At the HSE06 level, NaBaBiF<sub>6</sub> (sodium barium bismuth fluoride) (P3, trigonal) shows a net spin moment of 0.00 μ_B/atom.

At the HSE06 level, RbAu2Br6Cl (Cc) shows a calculated minimum direct band gap of 1.77 eV.

According to r2SCAN, PbMn<sub>2</sub>O<sub>4</sub> (lead manganese oxide) (Ama2, orthorhombic) has a largest site-resolved magnetic moment of 3.14 μB, a μ<sub>0M</sub> of 0.00 T and an energy by which FM order is favored over the best competing order of -48 meV per magnetic atom.

According to r2SCAN+rVV10, Fr2CsScBr6 (Fm-3m) has a cell volume per atom of 42.1 Å3/atom.

According to r2SCAN, SrMnP<sub>2</sub> (strontium manganese phosphide) (Amm2, orthorhombic) has a calculated minimum direct band gap of 0.30 eV.

According to r2SCAN+rVV10, P4Se2S2 (Cmc21) has a volumetric mass density of 2.65 g cm⁻³, an energy above the lowest-energy combination of other phases of 63 meV/atom and a cohesive energy per atom of 3.29 eV atom⁻¹.

According to HSE06, Sb<sub>2</sub>TeSe<sub>2</sub> (R3m, rhombohedral) has a calculated VBM–CBM gap of 0.64 eV.

According to optB86b-vdW, scheelite-type RbReO<sub>4</sub> has a volumetric mass density of 4.98 g cm⁻³ and an energy above the lowest-energy combination of other phases of -196 meV/atom. In experiments on RbReO4 (I41/a), the density is 4.99 g/cm³ (H0_4).

At the r2SCAN level, CuRhTeSe<sub>3</sub> (Pc, monoclinic) shows a formation energy of -0.32 eV atom⁻¹.

According to r2SCAN+rVV10, Cs3Sb (P63/m) has a volumetric mass density of 3.70 g cm⁻³, a cohesive energy per atom of 1.79 eV atom⁻¹ and an electronic DOS g(E<sub>F</sub>) of 0.132 per eV per atom. When Cs3Sb (cubic, Fm-3m) is measured, the density is 4.4 g/cm³.

At the r2SCAN+rVV10 level, AcMoBO<sub>6</sub> (P1, triclinic) shows a volumetric mass density of 5.91 g cm⁻³ and a cohesive energy per atom of 6.58 eV atom⁻¹.

According to r2SCAN+U, SrMn4O5 (P-1) has a volumetric mass density of 5.30 g cm⁻³ and an energy above the lowest-energy combination of other phases of 62 meV/atom.